{"compound": "Pd on Ru's site in amorphous Ru37Ta37N26", "system": "mean over sites", "method": "PBEsol on r2SCAN geometries", "remark": "not checked against measurements; a learned potential made the glass; only 2 sites gave a value; sites were chosen for an easy hop of the host's atom", "binding energy to a neighbouring Ru vacancy (positive if they attract) [eV]": 0.04}
{"compound": "Ru-site Be in amorphous Ru80P20", "system": "mean of the per-site values", "method": "DFT-r2SCAN", "remark": "not checked against measurements; a learned potential made the glass; sites were chosen for an easy hop of the host's atom", "binding energy to a neighbouring Ru vacancy (positive if they attract) [eV]": 0.03}